DFT results

crystal & space group & system & theory & remark & result \\
\hline
TaWCrC & P-3m1 & P-3m1 ordered phase, 0% dissimilar pairs & DFT-PBE & - & density of states within about 0.4 eV of the Fermi level 0.781 states/eV per atom \\
TiCrN$_{2}$ & P3m1 & - & rSCAN & - & density of states within about 0.4 eV of the Fermi level 0.296 states/eV per atom; spin polarisation near the Fermi level -22.43 %; largest spin moment on one atom 2.612 μB \\
NbWMo2Se8 & Pmm2 & +1.6% biaxial strain in the (010) plane & optB88-vdW & doubtful & density of states within about 0.4 eV of the Fermi level 0.258 states/eV per atom \\
Hf$_{5}$ZrN$_{6}$ & P-6m2 & -2.4% (11-20) biaxial strain & DFT-PBE & - & density of states within about 0.4 eV of the Fermi level 0.223 states/eV per atom; mean in-plane stress, positive in tension -15.30 GPa \\
Ta2NbP3 & Ima2 & - & r2SCAN+rVV10 & doubtful & density of states within about 0.4 eV of the Fermi level 0.331 states/eV per atom \\
SnSi$_{2}$ & P1 & using the GeSi$_{2}$ cell parameters & DFT-PBEsol & - & density of states within about 0.4 eV of the Fermi level 0.094 states/eV per atom \\
Ge$_{2}$Si$_{5}$C$_{5}$ & P3m1 & 1 GPa & DFT-PBEsol & - & density of states within about 0.4 eV of the Fermi level 0.206 states/eV per atom \\
Co$_{4}$NiSi$_{10}$ & R-3m & shear strain of +4.5% between the [1-100] and [0001] directions & DFT-r2SCAN & - & density of states within about 0.4 eV of the Fermi level 0.277 states/eV per atom; energy relative to the unstrained cell 6.125 meV/atom; shear stress 3.471 GPa \\